magnesiochromite (magnesium chromite) by r²SCAN+U -> average linear thermal expansion coefficient at room temperature from r2SCAN+U in the full quasi-harmonic approximation 4.8 ppm/K, share of the positive mode contribution to thermal expansion compensated by NTE modes at room temperature, calculated with r2SCAN+U 7 %; vs experimental value: linear thermal expansion coefficient = 8.2 10⁻⁶/K (spinel, 273 to 1473 K)
Mn7O8 (Fm-3m) by r²SCAN+U -> average linear thermal expansion coefficient at room temperature from r2SCAN+U in the full quasi-harmonic approximation 11.1 ppm/K, share of the positive mode contribution to thermal expansion compensated by NTE modes at room temperature, calculated with r2SCAN+U 0.0 %
AlCr(BO₃)₂ (R3̄, rhombohedral) by r²SCAN+U, fully quasi-harmonic -> average linear thermal expansion coefficient at room temperature from r2SCAN+U in the full quasi-harmonic approximation 5.1 ppm/K
Fe(OH)₃ (ferric hydroxide) (Cc, monoclinic) by r²SCAN+U+rVV10, fully quasi-harmonic -> average linear thermal expansion coefficient at room temperature from r2SCAN+U in the full quasi-harmonic approximation 20.0 ppm/K